Computed values

Task: estimate the HLE17 result for AgAlSiTe<sub>2</sub>Se<sub>2</sub> (P1).
Answer: calculated band gap 1.8 eV

Task: estimate the LDA result for Zr<sub>4</sub>NO (I4<sub>1</sub>md) (uniaxial strain ε = -1% along [001]).
Answer: calculated band gap 0.0 eV

Q: What does HSE give for NaLaZr<sub>2</sub>O<sub>6</sub> (R3)?
A: The calculated band gap is 5.5 eV.

Q: What does HSE06+D3 give for AlSe<sub>2</sub> (P-1) (using the AlS<sub>2</sub> cell parameters)?
A: The calculated band gap is 1.6 eV.

Q: What does MS-B86bl give for MnCo<sub>2</sub>In<sub>3</sub> (P4/mmm)?
A: The calculated band gap is 0.0 eV.

Task: estimate the HSE result for Sc<sub>3</sub>CoPb<sub>3</sub>Ge<sub>2</sub> (P-62m) (using the Sc<sub>3</sub>CoGa<sub>3</sub>Ge<sub>2</sub> cell parameters).
Answer: calculated band gap 0.0 eV

Q: What does DD-RSH-CAM give for C4H20B4Cl2N2O6 (P-1) (+1.6% uniaxial strain along [010])?
A: The calculated band gap is 8.3 eV.

Q: What does HSE give for PtInSi (P4/nmm)?
A: The calculated band gap is 0.0 eV.